a free-standing (111) film of 5 cation layers cut from polar orthorhombic (Pca21) HfO2, polar axis c, with 1 H2O taken up on each face per 45 Å² cell | r2SCAN+rVV10 (remark: not checked against measurements) | interlayer spacing between cation layers 1 and 2 (numbered from the positively polarized surface) 2.903 angstrom | interlayer spacing between cation layers 2 and 3 (numbered from the positively polarized surface) 2.966 angstrom | interlayer spacing between cation layers 3 and 4 (numbered from the positively polarized surface) 2.970 angstrom | interlayer spacing between cation layers 4 and 5 (numbered from the positively polarized surface) 2.953 angstrom